## cubic calcium titanium oxide
HSE06 results
ε_∞: 5.00
real part of the refractive index: 2.24
linear birefringence: 0.000
sub-bandgap reflectance: 0.146
electronic polarizability: 7.80 Å³ per formula unit
lab value: CaTiO3 (Pnma): electronic permittivity 6 (square of refractive index); CaTiO3 (perovskite, Pnma): refractive index 2.34 (at 589 nm); CaTiO3 (perovskite, orthorhombic, Pnma): size of the birefringence 0.002 (single crystal, at 589 nm)